Calculated properties

[BEEF-vdW] Sn2SiGe3 in No. 1, neutral missing silicon atom (v_Si) (next to 2 Ge and 2 Sn), 24-atom simulation cell, with respect to the elemental phases (remark: doubtful: it includes the strain energy of another functional's geometry): E_f = 0.77 eV
[r²SCAN] Ga2InAs3 in No. 115, neutral interstitial gallium (Ga_i), 24-atom simulation cell, with respect to the elemental phases: E_f = 2.89 eV